Computed values

1. wurtzite AlN [P63mc], Ni on Al's site, charge -1, spin 1, about Cs symmetry, nucleus: Al with 4 N at 1.89 to 1.90 Å, 4.95 Å from the atom with the most spin: HSE06 (remark: the isotropic part lacks core polarization) principal ²⁷Al hyperfine value (smallest in size) 1.17 MHz, principal ²⁷Al hyperfine value (middle in size) 1.18 MHz, principal ²⁷Al hyperfine value (largest in size) 2.15 MHz
2. α-Al2O3, F_O–C_O center, charge +1, spin 1, about C1 symmetry, nucleus: Al with 5 O at 1.82 to 2.09 Å and 1 C at 2.10 Å, 2.1 Å from the atom with the most spin: HSE06 (remark: the ground state is unsure; the isotropic part lacks core polarization) principal ²⁷Al hyperfine value (smallest in size) 24.8 MHz, principal ²⁷Al hyperfine value (middle in size) 25.0 MHz, principal ²⁷Al hyperfine value (largest in size) 41.2 MHz